compound  case  method  remark  segregation energy at the most favorable site relative to the corresponding bulk CuAl$_2$ site, negative if segregating [eV]
θ-CuAl$_2$ (101)[010] STGB with interstitial O  segregant areal density 1.08 nm^-2  PBEsol  not checked against measurements; a lower structure of the clean boundary exists  -0.51